DFT results

optB88-vdW run on Ca4H6BrCl (C2/m) (remark: doubtful: it includes the strain energy of another functional's geometry) finished: energy of mixing from Ca2H3Br and Ca2H3Cl in the P-3m1 structure = 2.800 meV/atom